Simulation summary

When Mn3Fe2Si3 [P63/mcm] is calculated with PBEsol, the density of states within about 0.4 eV of the Fermi energy is 1.076 states/eV per atom, the spin polarization near the Fermi level is -3.08 % and the largest atomic spin magnetic moment is 0.816 μB.

We ran optB88-vdW on Y2Pt8P [Cm] and found that its density of states within about 0.4 eV of the Fermi energy is 0.451 states/eV per atom.